First-principles data

## SnHgCu2TeSe3 [Cm, #8]
r2SCAN+rVV10 results
net magnetic moment μ: 0.00 Bohr magnetons per atom

## CaFe2O4-type Y2SrO4
HSE06 hybrid DFT results
net magnetic moment μ: 0.00 Bohr magnetons per atom